Simulation summary

According to r²SCAN ΔSCF on r²SCAN+rVV10 geometries, a surface Ge atom (bonded to H and 2 Ge, and to O of the adsorbate; level with the adsorbate-free surface's top heavy atom) beside reacted MoO2Cl2 (inserted into a surface Ge-Ge bond) on dimerized Ge(100) (2×1) with a monolayer of H, one on each dimer atom (adsorbate coverage of 0.78 per nm²) (remark: its lab check passed, but had no case like this; a 3p hole stands in for the 3d one; other products may be lower) has a Ge 3d5/2 core-level binding energy (CLBE, from the surface's pre-adsorption vacuum level, aligned to one measured peak) of 34.67 eV, a Ge 3d5/2 binding energy shift relative to the substrate peak of 1.01 eV, an initial-state Ge 3d5/2 chemical shift referenced to the substrate signal of 0.59 eV and a Ge 3d5/2 core-level shift from the substrate line (final-state part only) of 0.42 eV.
At the HSE06 ΔSCF on r²SCAN+rVV10 geometries level, a surface Ge atom (bonded to 3 Si, and to C of the adsorbate; 2.0 Å below the adsorbate-free surface's top heavy atom) beside reacted AlMe2(OiPr) (split into C4H10AlClO (with Cl from the slab, with no bond to the surface) and CH3 (on Ge)) on Si0.5Ge0.5(100)-(2×1):Cl with one Cl per dimer atom (adsorbate coverage of 0.82 per nm²) (remark: its lab check passed, but had no case like this; one random arrangement of the alloy; a 3p hole stands in for the 3d one; other products may be lower) shows a Ge 3d5/2 core-level binding energy (CLBE, from the surface's pre-adsorption vacuum level, aligned to one measured peak) of 35.19 eV and a Ge 3d5/2 binding energy shift relative to the substrate peak of 0.08 eV.
At the PBEsol ΔSCF on r²SCAN+rVV10 geometries level, a Ge atom (in Cl3Ge; bonded to 3 Cl, and to O of the surface) of reacted GeCl4 (split into Cl3Ge (on O) and Cl (on Hf)) on amorphous HfO2 with 6.7 OH groups/nm² (adsorbate coverage of 0.84 per nm²) (remark: its lab check passed, but had no case like this; one small patch, and a learned potential made the glass; a 3p hole stands in for the 3d one; other products may be lower) shows a Ge 3d5/2 core-level binding energy (CLBE, from the surface's pre-adsorption vacuum level, aligned to one measured peak) of 37.12 eV.